When TeAsBr (C2/m) is calculated with r²SCAN+D3(BJ), the formation energy is -0.3 eV/atom.
We ran MS-PBEl on BaLaMnO4 (I4mm) (remark: doubtful: it includes the strain energy of another functional's geometry) and found that its formation energy is -2.7 eV/atom.
When InAl₃BN₅ (Cm) is calculated with vdW-DF3-opt1 (remark: doubtful: it includes the strain energy of another functional's geometry), the formation energy is -1.1 eV/atom.
We ran DFT-r2SCAN on Ag₂PdF₃Br (Amm2) and found that its formation energy is -1.0 eV/atom.
We ran MACE-MPA-0 (machine-learned potential) on PdNi₆Si₄ (P3m1) and found that its formation energy is -0.4 eV/atom.
When LaAu2CdGa2 (P-3m1) is calculated with TM (remark: doubtful: the cell isn't fully relaxed), the formation energy is -0.5 eV/atom.
We ran DFT-HSE06 on LaGd₂SnO (P4/mmm) (remark: not the ground state) and found that its formation energy is -1.5 eV/atom.
We ran vdW-DF-cx on KNaLiAu₃P₂ (R3m) and found that its formation energy is -0.4 eV/atom.